According to B2GP-PLYP-D3(BJ)//ωB97X-D3(BJ), the gas-phase dissociation RhCp(C2Me2)(CO) → RhCp(CO) + MeC≡CMe (C2Me2: 2-butyne) (remark: not checked against measurements; a ground state's spin is unsure) has a bond dissociation energy at 0 K of 2.07 eV. At the ωB97M-V//ωB97X-D3(BJ) level, the gas-phase dissociation Ir(EtCp)(C2H4)2 → Ir(C2H4)2 + EtCp (remark: not checked against measurements) shows a bond dissociation energy at 0 K of 3.79 eV. At the PBE0-D3(BJ)//ωB97X-D3(BJ) level, the gas-phase dissociation SiMe2Ph → SiMePh + CH3 (remark: not checked against measurements) shows a bond dissociation energy at 0 K of 2.80 eV. According to r²SCAN-D4//ωB97X-D3(BJ), WOCl4 → WOCl3 + Cl (gas phase) (remark: not checked against measurements) has a bond dissociation energy at 0 K of 3.15 eV. At the B2GP-PLYP-D3(BJ)//ωB97X-D3(BJ) level, the gas-phase dissociation PdH(acac) → Pd(acac) + H (acac: acetylacetonato) (remark: not checked against measurements) shows a bond dissociation energy at 0 K of 2.22 eV. According to PBE0-D3(BJ)//ωB97X-D3(BJ), the gas-phase dissociation InCl2(OMe) → InCl(OMe) + Cl (remark: not checked against measurements) has a bond dissociation energy at 0 K of 3.61 eV. At the B2GP-PLYP-D3(BJ)//ωB97X-D3(BJ) level, the gas-phase dissociation SnMe3(tBu) → SnMe2(tBu) + CH3 (remark: not checked against measurements) shows a bond dissociation energy at 0 K of 2.91 eV. At the PBE0-D3(BJ)//ωB97X-D3(BJ) level, the gas-phase dissociation MoClBr2 → MoBr2 + Cl (remark: not checked against measurements) shows a bond dissociation energy at 0 K of 3.92 eV. According to ωB97M-V//ωB97X-D3(BJ), the gas-phase dissociation Si(iPr)F2 → SiF2 + iPr (remark: not checked against measurements) has a bond dissociation energy at 0 K of 1.30 eV. At the ωB97M-V//ωB97X-D3(BJ) level, the gas-phase dissociation Ta(NtBu)Br → Ta(NtBu) + Br (remark: not checked against measurements; includes a large, rough spin-orbit shift; a ground state's spin is unsure; spin-contaminated) shows a bond dissociation energy at 0 K of 3.79 eV. According to PBE0-D3(BJ)//ωB97X-D3(BJ), the gas-phase dissociation GeCp(OH) → GeCp + OH (remark: not checked against measurements) has a bond dissociation energy at 0 K of 4.20 eV. According to PBE0-D3(BJ)//ωB97X-D3(BJ), WOF → WO + F (gas phase) (remark: not checked against measurements; a ground state's spin is unsure) has a bond dissociation energy at 0 K of 5.98 eV.